Computed values

When C2H5-precovered Ru(0001) (2.9 C2H5 per nm²) with adsorbed O2 (1.02 nm² cell) is calculated with optB88-vdW//rev-vdW-DF2 (remark: the same calculation in rev-vdW-DF2 missed its lab check on clean surfaces; an adsorbed state may be short-lived; it may split as it lands; the search may have missed a lower arrangement of the layer), the adsorbate binding energy (negative = attractive) is -2.33 eV.

When an O atom (bonded to 1 In, 2 Ga and 1 Zn; 2.57 Å from the defect) at an O vacancy holding one H (charge +1; as H on metal; the missing O was bonded to 3 In and 1 Zn; nearest metals In at 2.1 Å, In at 2.1 Å, In at 2.5 Å, Zn at 2.7 Å and Ga at 3.1 Å) in amorphous phase of InGaZnO4 (3 K/ps quench) is calculated with r²SCAN (remark: not checked against measurements; a learned potential made the glass; without the cell's charged background, about 0.2 eV higher per unit of positive charge; with the core hole its sign may differ), the O 1s binding energy shift without final-state effects, relative to the O average in the defect-free film is 0.41 eV and the O 1s BE shift (initial state only, same atom, defective minus pristine) is 0.36 eV.

When the band of the O-H stretch of hydrogen-bonded OH bonded to Si (the lower in wavenumber of 2 such; one mode per cell) at the reacting site after the step O-H* + SiH3(NiPr2) → O-SiH3* + HNiPr2 on SiO2 (amorphous, surface OH: 4.1 nm⁻²) (1.5 nm² cell) is calculated with r²SCAN+rVV10 (remark: such values missed their lab check in r2SCAN+rVV10; one small patch, and a learned potential made the glass; the product may have lower forms), the harmonic wavenumber is 3435 cm-1 and the harmonic frequency of the deuterated isotopologue (D replacing H) is 2504 cm-1.

When Nb on the Hf site (Nb_Hf) in o-HfO2 (Pca21) is calculated with DD-RSH-CAM (remark: the carriers may be the host's own; a charge may not be stable; this method missed its lab check), the lowest stable charge state q is -5 e.

We ran rev-vdW-DF2 on CH3OH* on Mo(110) and found that its change in zero-point energy upon adsorption is 0.04 eV, its net charge of the adsorbed species by Bader analysis is -0.03 e, its change in work function due to adsorption of one adsorbate per 1.12 nm² is -0.70 eV and its highest-frequency harmonic mode of the adsorbate is 3502 cm-1.

We ran optB88-vdW//r²SCAN+rVV10 on the reaction phenol → OPh* + H* (by O-H scission) on clean W(110) (1.13 nm² cell) (remark: r2SCAN+rVV10 missed its lab check on barriers) and found that its ETS − EIS, with the adsorbed state as initial state (IS) is 0.33 eV and its ETS relative to the separated reactants is -2.06 eV.

We ran transition-state theory on r²SCAN+rVV10 on the reaction N-H* + Ru(EtCp)(dmpd) → N-Ru(EtCp)* + Hdmpd (first ligand exchange; dmpd = 2,4-dimethylpentadienyl) on β-Si3N4 (0001) surface with NH2 and NH densities of 6.0 and 6.0 nm⁻², respectively (1.50 nm² cell) (remark: this method missed its lab check on barriers; the products lie above the transition state) and found that its common logarithm of the rate constant in s⁻¹ for the adsorbed reactant to cross the barrier at 100 °C is -9.7, its common logarithm of the rate constant in s⁻¹ for the adsorbed reactant to cross the barrier at 200 °C is -4.9, its common logarithm of the rate constant in s⁻¹ for the adsorbed reactant to cross the barrier at 300 °C is -1.8 and its common logarithm of the rate constant in s⁻¹ for the adsorbed reactant to cross the barrier at 400 °C is 0.4.

We ran transition-state theory on ωB97M-V//r²SCAN+rVV10 with a CCSD(T) cluster correction on the etch step (*Si)3SiF + HF(g) → (*Si)2SiF2 + *SiH (HF breaking the Si-Si back bond) on Si(111) whose top-layer Si atoms each carry one F (1.15 nm² cell) (remark: r2SCAN+rVV10 missed its lab check on barriers) and found that its log10(rate/s⁻¹) per free site, from the gas at 1 Torr and 25 °C is -26.4, its log10(rate/s⁻¹) per free site, from the gas at 1 Torr and 250 °C is -13.8 and its log10(rate/s⁻¹) per free site, from the gas at 1 Torr and 600 °C is -7.0.